Compound; Space group; System; Method; Remark; Result
the gas-phase dissociation SnCl2(OH) → SnCl2 + OH; -; -; r2SCAN-D4//ωB97X-D3(BJ); not checked against measurements; D_0 1.94 eV
Cu(100) + 1.0 H/nm² (adsorbed on the bare surface); -; reaction H(g) → H(surface), periodic surface cell, 1.01 nm² in area; rev-vdW-DF2//r2SCAN+rVV10; r2SCAN+rVV10 missed its lab check; average reaction energy from zero to this coverage -2.53 eV
beta-N4Si3; P63/m; Os substitutional on Si (Os_{Si}), lowest-energy configuration for each charge state; DD-r2SCAN; "the supercell may bias an open shell's anisotropy; not checked against measurements"; "strain derivative of the defect formation energy, dE_f/dε, for biaxial tension in the (001) plane, q = +1, EF at the VBM -129 meV/%; lowest slope of formation energy vs. tensile strain among defect orientations, uniaxial stress along [100], charge +1, Fermi level at the valence band maximum -84 meV/%; maximum strain derivative of the defect formation energy over orientations, uniaxial tension along [100], charge state +1, Fermi level at the VBM 21 meV/%"
F in place of one Ti atom 2.2 Å below the TiN(100) surface; -; fluorine relaxes away from the ideal site; r2SCAN+rVV10 on rescaled rev-vdW-DF2 geometries; "the same calculation in rev-vdW-DF2 missed its lab check on pure metals; metastable, as a structure with a displaced host atom lies lower; reference state: run without spin, though it may be magnetic"; solute segregation energy (zero at the corresponding site 4.2 Å deep, negative where this site is more stable) -0.82 eV